According to r2SCAN+rVV10, antipolar orthorhombic (Pbca) ZrO2 with Tm on 12.5% of the cation sites and compensating vacancies on 3.12% of the O sites (stress-free, one quasi-random Zr28Tm4O62 cell) has a mean Bader charge of Tm of 2.21 e, a mean Bader charge of Zr of 2.68 e and a mean Bader charge of O of -1.35 e.